Compound & Symmetry & Case & Functional & Remark & Net spin moment of the cell [μB] & Largest spin moment on one atom [μB] \\
\hline
Zn5Hg2S6Te & R3m & substitutional fluorine impurity at the sulfur site (F(S)) (site 2 of 6), 1 in 18 & HSE06 & doubtful & 0.500 & 0.036 \\